{"formula": "intermetallic ScHfZnIn", "sg": "P4mm", "xc": "DFT-r2SCAN", "lattice constant a [Å]": 3.160, "unit-cell parameter c [Å]": 7.949}
{"formula": "LaIrAuAl5", "sg": "Imm2", "case": "(010) surface, 11.0 Å film", "xc": "DFT-r2SCAN", "electronic density of states near the Fermi level (within about 0.2 eV) [states/eV per atom]": 0.383}
{"formula": "SnGeSi2O8", "sg": "P-4", "case": "neutral missing Sn atom (v_Sn), pure-element reservoirs, 48-atom supercell", "xc": "WC", "remark": "doubtful: it includes the strain energy of another functional's geometry", "formation enthalpy [eV]": 8.34}
{"formula": "intermetallic Ba2NiCu(11-20)", "sg": "R3m", "case": "8.6 Å thick", "xc": "DFT-r2SCAN", "average nearest-neighbor distance [Å]": 2.712, "height difference between the highest and lowest nuclei in the film [Å]": 6.675, "minimum nearest-neighbour distance [Å]": 2.322}
{"formula": "sodium tin selenide Na4SnSe4", "sg": "P-421c", "case": "(101) slab, 10.8 Å thick", "xc": "HSEsol", "computed E_gap [eV]": 2.63, "experiment": "bulk Na4SnSe4 (tetragonal): band gap 2.17 eV (single crystal)"}
{"formula": "strontium lead telluride SrPb3Te4", "sg": "Cmmm", "case": "neutral missing Sr atom (v_Sr), 32-atom simulation cell", "xc": "r²SCANh", "computed energy of the lowest unoccupied state relative to the highest occupied state [eV]": 0.000}
{"formula": "calcium nickel gallium carbide Ca2Ni2GaC", "sg": "Immm", "case": "neutral interstitial Ca (Ca_i), 24-atom simulation cell", "xc": "HISS", "electronic density of states near the Fermi level (within about 0.4 eV) [states/eV per atom]": 0.270}
{"formula": "calcium rhodium germanide CaRh2Ge2", "sg": "I4/mmm", "case": "neutral interstitial Ge (Ge_i), 25-atom simulation cell", "xc": "DFT (LDA)", "electronic density of states near the Fermi level (within about 0.4 eV) [states/eV per atom]": 0.429}
{"formula": "intermetallic NbRh2Al", "case": "(110) thin film, approximately 8 Å thick, with Sn on the outermost Al sites", "xc": "DFT (LDA)", "computed E_gap [eV]": 0.00}
{"formula": "intermetallic Sr3Zn3Ga", "sg": "P-1", "case": "substitutional Hg on the Zn site (Hg_Zn) (next to 2 Zn), substituted fraction x = 1/12", "xc": "DFT-r2SCAN", "energy of substitution [eV]": -0.67}
{"formula": "SrCaTe4", "sg": "P4/nbm", "xc": "SevenNet-0 (machine-learned potential)", "formation energy from the elements [eV/atom]": -1.10}
{"formula": "Heusler MnFe2Si", "case": "substitutional Re on the Mn site (Re_Mn), substituted fraction x = 1/8", "xc": "MACE-MPA-0 (machine-learned potential)", "energy of substitution [eV]": 1.08}
{"formula": "AcZn2PN4", "sg": "I-42m", "case": "neutral missing P atom (v_P), 32-atom simulation cell", "xc": "DFT-r2SCAN", "net spin magnetic moment per cell [μB]": 5, "maximum local spin moment [μB]": 0.807}
{"formula": "PbSe", "sg": "P-3m1", "case": "neutral Se-on-Pb antisite, 36-atom cell, Pb-rich", "xc": "DFT-PBEsol", "remark": "doubtful: the cell's symmetry or starting geometry may have kept it from a lower structure", "formation enthalpy [eV]": 3.23}
{"formula": "WPt2Ni2", "sg": "C2/m", "case": "(001) surface, 8.6 Å film", "xc": "HSEsol", "WF [eV]": 4.96}
{"formula": "francium lithium magnesium telluride FrLiMgTe2", "sg": "I-4m2", "xc": "DFT-HSE06", "computed largest gap near E_F [eV]": 3.080, "computed energy of the lowest unoccupied state relative to the highest occupied state [eV]": 3.080}
{"formula": "Ca2CoWO6", "sg": "P21/c", "case": "neutral O vacancy (site 1 of 3), 40-atom cell, from the pure elements", "xc": "DFT-HSE06", "remark": "doubtful: it includes the strain energy of another functional's geometry", "formation enthalpy [eV]": 5.98}
{"formula": "intermetallic FeMnAl2", "sg": "P4/mmm", "case": "neutral Fe-on-Mn antisite defect (Fe_Mn), pure-element reservoirs, 32-atom supercell", "xc": "DFT-r2SCAN", "remark": "doubtful: the cells may be in different spin or electronic states, so their differences needn't come from the stated change", "formation enthalpy [eV]": -1.44}
{"formula": "LiVF4", "sg": "Cmmm", "case": "(100) surface, 9.6 Å film", "xc": "DFT (LDA)", "remark": "doubtful: it includes the strain energy of another functional's geometry", "surface energy σ [J m⁻²]": 1.93}
{"formula": "ordered Ta0.75Nb0.25Co2", "sg": "P3m1", "case": "substitutional Cu on the Co site (Cu_Co) (site 3 of 4), substituted fraction x = 1/24", "xc": "DFT-PBEsol", "lattice constant a [Å]": 4.712, "unit-cell parameter c [Å]": 7.649, "average distance from the dopant site to its 6 nearest neighbors [Å]": 2.375, "relative change in volume per atom [%]": 0.367}
{"formula": "lanthanum cobalt telluride La4CoTe2", "sg": "I4/mmm", "case": "(100) slab, 12.1 Å thick", "xc": "DFT-HSE06", "computed E_gap [eV]": 0.00}
{"formula": "tin sulfide SnS", "sg": "P4/nmm", "case": "(100) slab, 10.4 Å thick", "xc": "DFT-PBEsol", "surface energy σ [J m⁻²]": 0.35}
{"formula": "B4P2AsSb", "sg": "R3m", "case": "neutral missing Sb atom (v_Sb), pure-element reservoirs, 72-atom supercell", "xc": "mBEEF", "remark": "doubtful: it includes the strain energy of another functional's geometry", "formation enthalpy [eV]": 3.18}
{"formula": "HfZrCN(100)", "sg": "I-4m2", "case": "9.2 Å thick", "xc": "DFT-HSE06", "WF [eV]": 2.89}
{"formula": "barium magnesium tin germanide Ba2Mg4Sn3Ge", "sg": "C222", "case": "substitutional Cd on the Mg site (Cd_Mg) (site 3 of 3), substituted fraction x = 1/12", "xc": "DFT-PBEsol", "electronic density of states near the Fermi level (within about 0.4 eV) [states/eV per atom]": 0.281}
{"formula": "α-ZrI2", "case": "2D slab, 1 layer thick", "xc": "DFT-r2SCAN", "computed E_gap [eV]": 0.55, "experiment": "bulk ZrI2 (α (β-MoTe2 type), P21/m): band gap 0.1 eV (approximate, electrical)"}
{"formula": "Sc2SbTe", "sg": "P63/mmc", "xc": "PET-OMat-S (machine-learned potential)", "lowest Γ-point phonon frequency excluding acoustic modes (imaginary reported as negative) [cm⁻¹]": 69.41}
{"formula": "half-Heusler HfIrAs", "sg": "F-43m", "xc": "PET-OMat-S+D3(BJ) (machine-learned potential)", "polycrystalline longitudinal elastic wave velocity v_l [km s⁻¹]": 4.111, "transverse acoustic velocity v_T in polycrystalline form [km s⁻¹]": 1.984, "Debye characteristic temperature from elastic data [K]": 250.1}
{"formula": "zirconium palladium platinum germanide Zr2PdPtGe2", "sg": "Pmc21", "xc": "optB88-vdW", "remark": "doubtful: it includes the strain energy of another functional's geometry", "formation energy from the elements [eV/atom]": -0.92}
{"formula": "In4Al2NP5", "sg": "Pm", "case": "substitutional Cd on the Al site (Cd_Al) (site 2 of 2), substituted fraction x = 1/4", "xc": "DFT-HSE06", "energy of substitution [eV]": 2.26}
{"formula": "scandium bismuth telluride Sc5BiTe4", "sg": "Immm", "case": "(010) slab, 11.7 Å thick", "xc": "EV93", "electronic density of states near the Fermi level (within about 0.2 eV) [states/eV per atom]": 0.698}
{"formula": "CuAgHPS4", "sg": "P1", "xc": "OFR2", "ΔH_mix relative to Ag2HPS4 (P1) and Cu2HPS4 (P1) [meV per atom]": 1.369}